## bixbyite In2O3 (Ia-3), bromine-on-oxygen substitution (Br_O), in its lowest form at each charge
DFT-HSE06 results
remark: the supercell may bias an open shell's anisotropy; not checked against measurements
ε(+2/+1) − E_VBM at ΔV/V = -1.5% (hydrostatic): 0.348 eV
ε(+2/+1) − E_VBM at ΔV/V = +1.5% (hydrostatic): 0.393 eV
charge transition level ε(+2/+1) relative to the VBM at -2% biaxial strain in the (001) plane, most favorable defect orientation: 0.408 eV
charge transition level ε(+2/+1) relative to the VBM at +2% biaxial strain in the (001) plane, most favorable defect orientation: 0.409 eV
thermodynamic transition level (+2/+1) relative to the valence band maximum, uniaxial stress along [110] giving -1% strain, energetically preferred orientation: 0.333 eV
thermodynamic transition level (+2/+1) relative to the valence band maximum, uniaxial stress along [110] giving +1% strain, energetically preferred orientation: 0.354 eV

## reaction of H3PO4 with Si(OH)3(CH2SiH3) in aqueous solution to form SiH3(CH3) and Si(OH)3(OP(O)(OH)2), undissociated molecules at 1 mol/L in pure water, no explicit solvent
PBE0-D3(BJ)/SMD//B3LYP-D4 results
remark: checked against only a few measurements
Gibbs free energy of reaction at 25 °C: -83.2 kJ mol⁻¹

## a-InGaZnO (In:Ga:Zn = 1:3:6), Ga atom (with a share of the trapped electrons; neighbours O at 1.82, 1.85 and 1.91 Å; nearest metal Zn at 2.59 Å; 1.65 Å from the defect) at an O vacancy (charge 0; the missing O was bonded to 2 Ga and 2 Zn; nearest metals Ga at 1.4 Å, Ga at 1.6 Å, Zn at 2.1 Å, Zn at 2.5 Å and Zn at 3.3 Å)
HSE06 ΔSCF on r²SCAN geometries results
remark: not checked against measurements; a learned potential made the glass
XPS chemical shift ΔE_b of the Ga 2p level relative to its mean in the defect-free film: -0.57 eV

## Si(100)-(2×1), with one H on each dimer atom, after replacing 1.7 H per nm² by I, removal of one surface atom as SiI2(g), 1.18 nm² cell
r²SCAN+rVV10 results
remark: not checked against measurements; an upper bound
energy of removal at the most favourable site found, using surface ligands where any are needed: 6.14 eV

## Pca2₁ HfO2 with 3.12% Pb on cation sites, compensated by vacancies on 1.56% of O sites, stress-free, one quasi-random Hf31PbO63 cell, lowest unconstrained path found for polarization reversal in 32 formula units
DFT-r2SCAN results
remark: not checked against measurements
activation barrier for ferroelectric switching: 61.8 meV per formula unit

## amorphous In-Ga-O with In:Ga = 3:1, O atom (neighbours Ga at 2.00 Å (which has 5 O), In at 2.09 Å (5 O), In at 2.14 Å (6 O), In at 2.18 Å (5 O)), defect-free, quenched sample 1, 1 eV broadening, energy scale calibrated to ZnO's measured peak
r²SCAN with half a core hole results
remark: such values missed their lab check; a learned potential made the glass
O K-edge onset energy (σ = 0.25 Mb): 531.65 eV
normalized first moment of the O K-edge XAS spectrum over 528–548 eV: 538.95 eV
energy of the 1st of 3 peaks in the oxygen K-edge X-ray absorption spectrum: 533.7 eV
O K-edge photoabsorption peak location (no. 2 of 3): 537.6 eV
photon energy at the 3rd of 3 O K-edge absorption maxima: 541.2 eV

## Cl⁻ production by DEA to gas-phase CuCl(OH) with Cu(OH) as the neutral fragment
ωB97M-V//ωB97X-D3(BJ) results
remark: not checked against measurements; the double hybrid and the other functionals disagree
thermochemical onset at 0 K: -0.48 eV

## pair of neutral Cd atoms in vacuum, lowest electronic state found, relative to the separate atoms
scalar-relativistic r²SCAN results
remark: not checked against measurements
interaction potential at an internuclear distance of 2.4 Å: 0.798 eV
interaction potential at an internuclear distance of 2.6 Å: 0.287 eV
interaction potential at an internuclear distance of 2.8 Å: 0.056 eV
interaction potential at an internuclear distance of 3 Å: -0.041 eV

## α-Al2O3 (R-3c), phosphorus-on-aluminum substitution (P_Al), in its lowest form at each charge
DD-r²SCAN results
remark: not checked against measurements
lowest principal value of the force dipole tensor at defect charge q = 0 (positive when it dilates the crystal): 8.8 eV
P_2 (q = 0), elastic dipole tensor eigenvalue with P_1 ≤ P_2 ≤ P_3 (positive for expansion): 8.8 eV
maximum eigenvalue of the elastic dipole tensor P_ij for q = 0 (positive = expansive): 20.3 eV

## α-cristobalite SiO2(101) with 4.9 single silanols per nm², etch step (*O)2(*S)SiF + HF(g) → (*O)(*S)SiF2 + *OH (HF breaking the Si-O back bond; S in place of one of the site's O neighbours), 1.63 nm² cell
transition-state theory on HSE06-D3(BJ)//r²SCAN+rVV10 results
remark: r2SCAN+rVV10 missed its lab check on barriers
log10 of the rate per vacant site in s⁻¹ for barrier crossing from the gas phase, 1 Torr and 250 °C: -7.4
log10 of the rate per vacant site in s⁻¹ for barrier crossing from the gas phase, 1 Torr and 600 °C: -3.4
log10 of the kinetic constant in s⁻¹ for the adsorbed molecule passing over the barrier at 25 °C: -15.4
log10 of the kinetic constant in s⁻¹ for the adsorbed molecule passing over the barrier at 250 °C: -3.4
log10 of the kinetic constant in s⁻¹ for the adsorbed molecule passing over the barrier at 600 °C: 3.0

## Ge–H bond oxidation by peracetic acid (PAA) in water for the Ge(SiH3)2F-H cluster model of SiGe, 3 further explicit waters, etchant at 1 mol/L, multistep oxidation
ωB97M-V/C-PCM//B3LYP-D4 results
remark: this method missed its lab check; probably too high, as this functional overestimates saddles with a long O-O bond
Gibbs energy of the second transition state relative to the separated reactants (Ge-O forms, H-O forms, Ge-H breaks and O-O breaks, 25 °C): 130.8 kJ/mol

## Ge6 La2 Zn3 (Cmcm), r2SCAN structure, axes c < a < b
LAK results
ballistic conductance per unit area across the (111) plane: 0.183 ×10¹⁵ S/m²

## cubic Y2O3, interstitial germanium diffusion, path: the lowest for long-range travel, charge 0
DFT-r2SCAN results
remark: a rival form or path lies close; not checked against measurements
activation volume for migration (positive when the barrier increases with pressure): 1.3 Å³
biaxial strain sensitivity of the activation energy for migration, (001) plane, tension positive, signed minimum over orientations: -148 meV/%
highest slope of migration energy vs. tensile biaxial strain in the (001) plane among hop orientations: 146 meV/%
lower limit over orientations of the slope of hopping barrier versus tensile strain, uniaxial loading along [110]: -86 meV/%
highest change in migration barrier per unit tensile strain over all orientations, uniaxial stress along [110]: 99 meV/%

## an adlayer of MeCp on Sc/Si-terminated ScSi(010) (axes c < a < b), 1.6 nm² cell
optB88-vdW//rev-vdW-DF2 results
remark: not checked against measurements
E_f per adsorbate at 0.6 nm⁻² (average, referenced to CH4(g) and H2(g)): 4.17 eV
E_f per adsorbate at 1.3 nm⁻² (average, referenced to CH4(g) and H2(g)): 4.14 eV
E_f per adsorbate at 1.9 nm⁻² (average, referenced to CH4(g) and H2(g)): 4.18 eV
E_f per adsorbate at 2.5 nm⁻² (average, referenced to CH4(g) and H2(g)): 4.25 eV
E_f per adsorbate at 3.1 nm⁻² (average, referenced to CH4(g) and H2(g)): 4.58 eV
E_f per adsorbate at 4.4 nm⁻² (average, referenced to CH4(g) and H2(g)): 5.12 eV

## am-HfO2 with a surface OH concentration of 6.7 per nm², N atom (bonded to 2 N, and to Hf of the surface) of intact adsorbed benzotriazole, coverage 0.84 per nm²
r²SCAN+rVV10 results
remark: one small patch, and a learned potential made the glass
min. N-N bond distance: 1.30 Å
longest N–N bond: 1.33 Å
distance from adsorbate N to the bonded surface Hf atom: 2.59 Å
height along the surface normal, measured from the adsorbate-free slab's topmost heavy atom: -1.2 Å

## rhodium monovacancy on the mixed aluminum–rhodium termination of CsCl-type RhAl(211), ideal cut
DFT-r2SCAN results
remark: not checked against measurements; uses lower magnetic states in which it wasn't relaxed; this ideal face wouldn't be stable in equilibrium
Vineyard pre-exponential factor of the jump rate along [01-1]: 17 THz
modulus of the imaginary normal-mode frequency at the saddle-point configuration, jump along [01-1]: 1.5 THz

## a-InGaZnO (In:Ga:Zn = 2:1:2), O atom (neighbours Ga at 1.78 Å (which has 4 O), Ga at 1.91 Å (5 O), In at 2.15 Å (6 O)), defect-free, quenched sample 4
r²SCAN ΔSCF results
remark: not checked against measurements; a learned potential made the glass
XPS chemical shift ΔE_b of the O 1s level relative to its mean in the defect-free film: -0.11 eV

## a-InGaZnO (In:Ga:Zn = 4:2:3), Zn atom (bonded to 4 O at 1.89 to 2.00 Å), defect-free, quenched sample 4
r²SCAN with semicore states results
remark: such values missed their lab check; a learned potential made the glass
electric quadrupole interaction constant C_Q(⁶⁷Zn): 37.0 MHz

## Al on Si sites of the (011) twin boundary in the C54 polymorph of TiSi2, 0.88 solute atoms per nm², with a the shortest axis and c the longest
DFT-PBEsol results
remark: not checked against measurements; the solute's site lies off the boundary plane
segregation energy at the most favourable site relative to the corresponding bulk TiSi2 site, negative if bound: 0.00 eV

## a-InGaZnO (In:Ga:Zn = 1:1:2), Zn atom (bonded to 3 O; to 4 O without the defect; 3.48 Å from the defect) at an O vacancy holding two H (charge 0; as two H on metals; the missing O was bonded to 3 In and 1 Zn; nearest metals In at 2.1 Å, Zn at 2.3 Å, In at 2.5 Å, In at 2.6 Å and Zn at 3.4 Å)
HSE06 on r²SCAN geometries results
remark: such values missed their lab check; a learned potential made the glass; includes a lasting rearrangement of the glass
electric quadrupole interaction constant C_Q(⁶⁷Zn): 62.5 MHz

## hydrogen interstitial in melt-quenched amorphous InGaZnO4 (270 K/ps), charge -1, with H bonded to Ga at 1.67 Å, Zn at 1.82 Å, and 2.44 Å from the nearest O
DFT-r2SCAN results
remark: a learned potential made the glass; this method's wavenumbers just missed their lab check
highest-frequency H vibrational mode (harmonic): 1597 cm^-1
q_Bader(H): -0.47 e

## amorphous In-Ga-Zn oxide (In:Ga:Zn = 3:1:2), O atom (bonded to 2 In and 2 Zn; 3.06 Å from the defect) at an O vacancy holding one H (charge +1; as H on metal; the missing O was bonded to 3 In and 1 Ga; nearest metals In at 2.0 Å, In at 2.2 Å, In at 2.3 Å, Ga at 2.8 Å and Zn at 3.2 Å)
DFT-r2SCAN results
remark: such values missed their lab check; a learned potential made the glass
C_Q (e²qQ/h) of ¹⁷O: 1.57 MHz
quadrupole asymmetry parameter η: 0.57

## clean RuAl(110), surface Ru atom (bonded to 6 Al and 4 Ru, and to O of the adsorbate; 0.1 Å above the adsorbate-free surface's top heavy atom) beside intact adsorbed CO2, coverage 1.00 per nm²
PBEsol ΔSCF on r²SCAN+rVV10 geometries results
remark: its lab check passed, but had no case like this
Ru 3d5/2 core-level shift with respect to the substrate line: 0.19 eV

## the Sc vacancy on Al/Sc-terminated L12 Al3Sc(100), ideal cut, lowest-energy termination
RPBE results
remark: not checked against measurements
effective formation energy, measured from the perfectly stoichiometric bulk crystal at 300 °C: 0.48 eV

## Cu2O (Pn-3m), N on O's site, with the pure elements as reservoirs
DFT-HSE06 results
remark: not checked against measurements
formation energy (E_F = E_g/2): 2.84 eV
equilibrium charge state for a mid-gap Fermi level: -1 e
formation energy in the +1 charge state with the Fermi level at the valence band maximum: 3.07 eV
formation energy in the 0 charge state with the Fermi level at the valence band maximum: 3.25 eV
formation energy in the -1 charge state with the Fermi level at the valence band maximum: 3.85 eV

## bare W(110), C atom (bonded to H, 2 C and Ru; C-C 1.41 to 1.43 Å, C-Ru 2.32 Å; one of 2 alike) of intact adsorbed Ru(EtCp)2, coverage 0.88 per nm²
r²SCAN ΔSCF on r²SCAN+rVV10 geometries results
remark: not checked against measurements; partly dissociated, with a bond stretched by over 18%
E_B(C 1s) + Φ(adsorbate-free surface) − E_B(C 1s of C bonded to H, 2 C and Ru in gaseous Ru(EtCp)2, heavy neighbors at 1.43, 1.43 and 2.18 Å): -0.27 eV
initial-state part of the C 1s shift (relative to C bonded to H, 2 C and Ru in gaseous Ru(EtCp)2, 1.43, 1.43 and 2.18 Å from its heavy neighbours, after adding the adsorbate-free surface's work function): 1.94 eV
final-state (screening) part of the C 1s shift (relative to C bonded to H, 2 C and Ru in gaseous Ru(EtCp)2, 1.43, 1.43 and 2.18 Å from its heavy neighbours, after adding the adsorbate-free surface's work function): -2.21 eV

## α-Ti (P63/mmc), Li on Ti's site
RPBE results
remark: the same calculation in PBEsol missed its lab check
algebraically smallest eigenvalue of P_ij, the elastic dipole tensor (positive if the crystal expands): -1.2 eV
middle principal value of the elastic dipole tensor P_ij (positive = expands the crystal): -1.2 eV
largest principal value of the elastic dipole tensor (positive for lattice expansion): -1.0 eV

## the reaction Ta(NH3)Br3* → Ta(NH3)Br2* + Br* on N-terminated ε-TaN(10-11)
RPBE//rev-vdW-DF2 results
remark: this method puts whole depositions too far uphill
reaction energy E_rxn, non-interacting separate adsorbates: -0.61 eV

## polar dissociation of an isolated C2H3Cl molecule to CHCl⁺ and CH2⁻ by electron impact, parent molecule: chloroethylene
r²SCAN-D4//ωB97X-D3(BJ) results
remark: not checked against measurements
thermochemical onset at 0 K: 15.27 eV

## a-InGaZnO (In:Ga:Zn = 3:1:1), Zn atom (bonded to 4 O; 3.71 Å from the defect) at an O vacancy holding one H (charge -1; as H on metal; the missing O was bonded to 3 In and 1 Ga; nearest metals Ga at 1.7 Å, In at 2.4 Å, In at 2.6 Å, In at 2.9 Å and In at 3.4 Å)
DFT-r2SCAN results
remark: not checked against measurements; a learned potential made the glass; it may ionize in a larger cell; metals trap two of the electrons, and in HSE06 such forms are almost never as stable as charge +1; includes a lasting rearrangement of the glass; without the cell's charged background, about 0.2 eV higher per unit of positive charge; with the core hole its sign may differ
Zn 1s binding energy shift in the initial-state approximation, relative to the Zn mean in the pristine film: 0.10 eV
initial-state Zn 1s core-level shift (CLS) from the same atom's binding energy in the pristine structure: -0.02 eV

## Sr-doped polar orthorhombic ZrO2 (Pca2₁) with Sr on 6.25% of cation sites, compensating vacancies on 3.12% of O sites, and the dopants filling adjacent cation planes normal to b in turn, stress-free, Zr30Sr2O62 cell
DFT (LDA) results
remark: not checked against measurements
polycrystalline bulk modulus in the Hill approximation: 206 GPa
G_VRH: 95 GPa

## surface reaction CH2C(CH2)CH2O(ads) → tmm(ads) + O(ads) on Ru(10-11), tmm: trimethylenemethane
rev-vdW-DF2 results
length of the breaking C-O bond in the transition state: 1.93 Å
magnitude of the imaginary vibrational wavenumber at the saddle point, slab kept rigid: 464 cm^-1
net Bader charge of the adsorbate at the transition state: -1.07 e
ZPE correction to the forward barrier: -0.09 eV